With DFT-r2SCAN, we obtain for HfTi2Fe3 (P4/mmm, no. 123) a n(Hf 5d) per atom summed over filled states of 3.2, a Hf 5d-band center vs. E_F (occupied states) of -2.76 eV, a n(Ti 3d) per atom summed over filled states of 2.9, a Ti 3d-band center vs. E_F (occupied states) of -2.21 eV, a n(Fe 3d) per atom summed over filled states of 7.0 and a Fe 3d-band center vs. E_F (occupied states) of -1.88 eV.

Calculations on AgAlSnSe4 (Imma, no. 74) with DFT-r2SCAN yield a splitting of the top two valence bands of 0.00 eV.

Calculations on RbPu3F10 (Fm-3m, no. 225) with DFT-r2SCAN yield a saturation magnetization of 0.52 T.

With r²SCAN+rVV10, we obtain for BaCu2HfSe4 (I222, no. 23) a heat of formation of -1.1 eV atom⁻¹.

Calculations on CeCuCd (P-62m, no. 189) with DFT-r2SCAN yield a mean atoms-in-molecules (AIM) charge on Ce of 1.31 e, a mean atoms-in-molecules (AIM) charge on Cu of -0.85 e and a mean atoms-in-molecules (AIM) charge on Cd of -0.46 e.

Calculations on NiPd2B (Pmma, no. 51) with DFT-r2SCAN yield a mean atoms-in-molecules (AIM) charge on Ni of 0.16 e, a mean atoms-in-molecules (AIM) charge on Pd of -0.09 e and a mean atoms-in-molecules (AIM) charge on B of 0.02 e.

Calculations on Pd8ZnSb2 (Immm) with DFT-r2SCAN (remark: metallic, and in good metals electrons carry most of the heat) yield a B/G of 3.34, a longitudinal wave speed c_L of 4.44 km/s, a transverse acoustic velocity of 2.05 km/s, a v_m of 2.31 km/s, a θ_D of 272 K and a theoretical minimum κ_L of 0.74 W m⁻¹ K⁻¹.

Calculations on ZnNi5Se8 (F-43m, no. 216) with DFT-r2SCAN yield a calculated bandgap of 0.0 eV.